Within RPBE//rev-vdW-DF2, the surface reaction C2H5_ads → C2H4_ads + H_ads on TiN(100), N/Ti termination is found to have an activation barrier relative to the adsorbed reactant of 1.31 eV.
CH2C(C)CCCH(ads) → CH2C(C)C(ads) + CHC(ads) on Ru(10-15) was studied in RPBE//rev-vdW-DF2, where its activation barrier relative to the adsorbed reactant equals 1.17 eV.
TiBr4(ads) → TiBr3(ads) + Br(ads) on Si-terminated C54-phase TiSi2(111) was studied in rev-vdW-DF2 (remark: this method missed its lab check), where its activation barrier relative to the adsorbed reactant equals 0.22 eV and its energy of the activated complex relative to the reactant in the gas phase equals -0.77 eV.
Within r2SCAN+rVV10//rev-vdW-DF2, the reaction CH3NH* → CH2NH* + H* on Si-terminated tetragonal WSi2(112) (remark: the same calculation in rev-vdW-DF2 missed its lab check) is found to have an activation barrier relative to the adsorbed reactant of 1.28 eV.
the reaction CH3CC* → CH2CC* + H* on Al-terminated Al3Ti(110) was studied in RPBE//rev-vdW-DF2, where its activation barrier relative to the adsorbed reactant equals 1.28 eV.
Within optB88-vdW//rev-vdW-DF2, the formation of Mo(HF)N* from Mo(NH)F* on the Mo/N-terminated (001) surface of β-Mo2N (remark: the same calculation in rev-vdW-DF2 missed its lab check; the barrier may be far too high, as the path may not begin at the reactant's lowest pose) is found to have an activation barrier relative to the adsorbed reactant of 2.47 eV.
Within rev-vdW-DF2, the surface reaction HCO* → CH* + O* on the Si-terminated PtSi(011) surface (axes b < a < c) (remark: this method missed its lab check) is found to have an activation barrier relative to the adsorbed reactant of 1.27 eV.
loss of a C atom from CCC* to the Si-terminated NiSi2(111) surface, leaving C2* + C* was studied in RPBE//rev-vdW-DF2 (remark: the surface itself rearranges), where its activation barrier relative to the adsorbed reactant equals 1.92 eV.
CHCHCCH(ads) → CHCHC(ads) + CH(ads) on Rh(111) was studied in RPBE//rev-vdW-DF2, where its activation barrier relative to the adsorbed reactant equals 1.25 eV.
the surface reaction Sc(cyclo[CCHCHCHCH])(ads) → Sc(ads) + cyclo[CCHCHCHCH](ads) on Al3Sc(111) (Al/Sc termination) was studied in RPBE//rev-vdW-DF2 (remark: the saddle has no imaginary mode on a rigid slab; the program warned about an electronic state; a much lower path may exist; DFT didn't follow the whole path), where its activation barrier relative to the adsorbed reactant equals 1.96 eV.
Cl loss from SiHCl3* to give SiHCl2* and Cl* on the Si-terminated (210) facet of TiSi (axis convention b < c < a) was studied in RPBE//rev-vdW-DF2 (remark: the barrier may be too low, as DFT didn't follow the whole path), where its activation barrier relative to the adsorbed reactant equals 0.20 eV and its energy of the activated complex relative to the reactant in the gas phase equals -0.01 eV.
Within optB88-vdW//rev-vdW-DF2, the reaction RhH(PF3)3* → Rh(PF3)3* + H* on Al/Rh-terminated RhAl(110) (remark: the same calculation in rev-vdW-DF2 missed its lab check) is found to have an activation barrier relative to the adsorbed reactant of 0.10 eV.
CH3C(CH)N* → CH2C(CH)N* + H* on the Si-terminated (10-11) surface of hexagonal MoSi2 was studied in rev-vdW-DF2 (remark: this method missed its lab check), where its activation barrier relative to the adsorbed reactant equals 0.97 eV.
Within r2SCAN+rVV10//rev-vdW-DF2, the reaction AlH2Cl* → AlHCl* + H* on Cu(111) (remark: the same calculation in rev-vdW-DF2 missed its lab check) is found to have an activation barrier relative to the adsorbed reactant of 0.03 eV and an energy of the activated complex relative to the reactant in the gas phase of -2.08 eV.
Within optB88-vdW//rev-vdW-DF2, the reaction BH2OH* → BH2* + OH* on Mo(110) (remark: the same calculation in rev-vdW-DF2 missed its lab check) is found to have an activation barrier relative to the adsorbed reactant of 0.67 eV and an energy of the activated complex relative to the reactant in the gas phase of -1.38 eV.
the reaction Ru(acac)3* → Ru(CH3C(O)CC(CH3)O)(acac)2* + H* on Ru/Si-terminated CsCl-type RuSi(110) (acac: acetylacetonate) was studied in RPBE//rev-vdW-DF2 (remark: the barrier may be too low, as DFT didn't follow the whole path; the reactant is unbound in this method, so this means little), where its activation barrier relative to the adsorbed reactant equals 0.88 eV.